{"compound": "hydroxylated (0001) surface of α-Al2O3 with a bridging OH density of 15.3 nm⁻²", "system": "O atom (in C5O5W; bonded to C; 2.8 Å above the adsorbate-free surface's top heavy atom; one of 4 alike) of the adsorbed product of the step W(CO)6 → W(CO)5* + CO, 0.73 nm⁻² coverage", "method": "PBEsol ΔSCF on r2SCAN+rVV10 geometries", "remark": "its lab check passed, but had no case like this; the product may have lower forms", "O 1s binding energy (referenced to the vacuum level of the adsorbate-free surface, calibrated to one measured line) [eV]": 537.59, "O 1s chemical shift referenced to the substrate's own O 1s line [eV]": 3.25}
{"compound": "hydroxylated m-HfO2(-111) with terminal and bridging OH coverages of 2.3 and 2.3 nm⁻²", "system": "surface O atom (bonded to H and Hf, and to Cr of the adsorbate; accepting an H bond from O; 0.1 Å above the adsorbate-free surface's top heavy atom) beside the adsorbed product of the step Cr(CO)6 → Cr(CO)5* + CO, 0.76 nm⁻² coverage", "method": "PBEsol ΔSCF on r2SCAN+rVV10 geometries", "remark": "its lab check passed, but had no case like this; the product may have lower forms", "O 1s binding energy (referenced to the vacuum level of the adsorbate-free surface, calibrated to one measured line) [eV]": 536.55, "O 1s chemical shift referenced to the substrate's own O 1s line [eV]": 1.20}
{"compound": "α-cristobalite SiO2(101) with 4.9 single silanols per nm²", "system": "surface O atom (bonded to H and Si, and to Al of the adsorbate; 0.1 Å below the adsorbate-free surface's top heavy atom) beside the adsorbed product of the step O-AlEt2* → O-AlHEt* + CH2=CH2 (earlier: AlEt3 monomer binds at O-H and loses Et as C2H6), coverage 0.61 per nm²", "method": "r2SCAN ΔSCF on r2SCAN+rVV10 geometries", "remark": "its lab check passed, but had no case like this; the product may have lower forms", "O 1s binding energy (referenced to the vacuum level of the adsorbate-free surface, calibrated to one measured line) [eV]": 539.98, "O 1s chemical shift referenced to the substrate's own O 1s line [eV]": 2.01, "initial-state contribution to the substrate-referenced oxygen 1s binding-energy shift [eV]": 1.68, "O 1s core-level shift from the substrate line (final-state part only) [eV]": 0.33}
{"compound": "fluorinated wurtzite ZnO(10-10), with 11.9 F per nm²", "system": "surface O atom (bonded to H and 3 Zn; donating an H bond to Br; 1.8 Å below the adsorbate-free surface's top heavy atom) beside reacted HBr (split into Br (on Zn) and H (on O)), coverage 0.75 per nm²", "method": "HSE06 ΔSCF on r2SCAN+rVV10 geometries", "remark": "its lab check passed, but had no case like this; the surface is metastable, as it has a lower form; other products may be lower", "O 1s binding energy (referenced to the vacuum level of the adsorbate-free surface, calibrated to one measured line) [eV]": 538.91, "O 1s chemical shift referenced to the substrate's own O 1s line [eV]": 1.66}